First-principles data

crystal; case; theory; remark; result
clean Ru(0001); "tricarbonyl(2,3-dimethylbutadiene)ruthenium adsorbed on a full inhibitor layer of butanethiol (bound by BuSH → C4H9S* + ½ H2; 5.7 per nm²), 1.57 nm² cell"; optB88-vdW//r2SCAN+rVV10; not checked against measurements; molecular adsorption energy (negative if bound) -0.63 eV
gas-phase reaction Ti(OMe)4(AsH3) → Ti(OMe)4 + AsH3; -; ωB97M(2)//PBE0-D3(BJ); "not checked against measurements; a ligand is only loosely held"; bond dissociation enthalpy at 298 K 10.3 kJ mol⁻¹
clean W(110); "reaction Hf(NMe2)4 → C8H23HfN4* + H* (by C-H scission; Hf(NMe2)4 = tetrakis(dimethylamido)hafnium) at a full inhibitor layer of 2,2,6,6-tetramethyl-3,5-heptanedione (enol) (bound by Hthd → C11H19O2* + ½ H2; 1.3 per nm²), 1.48 nm² cell"; rev-vdW-DF2//r2SCAN+rVV10; not checked against measurements; "apparent activation energy relative to the separated reactants 0.35 eV; ΔE‡ (from the adsorbed state) 1.06 eV; TS energy on the inhibited surface relative to that on the uninhibited surface, each at its best site 3.39 eV"
Ge; vacancy-F pair (V(Ge)–F(i)), at the measured lattice, charge -2, spin 1/2, about C1 symmetry, nucleus: Ge with 4 Ge at 2.46 to 2.49 Å, 4.26 Å from the atom with the most spin; DD-PBE0 on HSE06 geometries; "probably depends on the cell's size; sensitive to the k-mesh; the isotropic part lacks core polarization"; "isotropic hyperfine coupling A_iso of the ⁷³Ge nucleus -9.57 MHz; anisotropic ⁷³Ge hyperfine coupling constant b (A∥ = a + 2b) -1.81 MHz"